{"compound": "ottemannite Sn2S3", "system": "+3% (010) biaxial strain, out-of-plane dimension fixed", "method": "DFT (LDA)", "hole effective mass (harmonic mean over directions) [m_e]": 0.837, "total energy per atom referenced to zero strain [meV per atom]": 7.946, "mean biaxial stress (tension positive) [GPa]": 1.698}
{"compound": "tetragonal WO3", "space_group": "P4/ncc, No. 130", "system": "ε = +3% along [110], all other strain components zero", "method": "DFT-PBEsol", "remark": "doubtful", "hole effective mass (harmonic mean over directions) [m_e]": 1.726}